DFT results

DFT-LDA run on Sr2CuO4 [I4/mmm], (001) surface, 6.0 Å film finished: mean distance to the nearest neighbour = 2.076 Å, distance between the film's outermost nuclei = 3.783 Å, shortest distance between two atoms = 1.891 Å
GGA-PBE run on La2SnS5(100) surface [#55], film thickness 7.9 Å finished: mean distance to the nearest neighbour = 2.685 Å, distance between the film's outermost nuclei = 6.784 Å, shortest distance between two atoms = 2.481 Å
GGA-PBEsol run on wurtzite cadmium sulphide(11-20) surface, film thickness 8.3 Å finished: mean distance to the nearest neighbour = 2.470 Å, distance between the film's outermost nuclei = 6.529 Å, shortest distance between two atoms = 2.444 Å
PBE+D3(BJ) run on MoSeTe [Cm], sheet, 1 layer finished: mean distance to the nearest neighbour = 2.600 Å, height between the outermost atoms = 3.499 Å, lattice constant a = 3.393 Å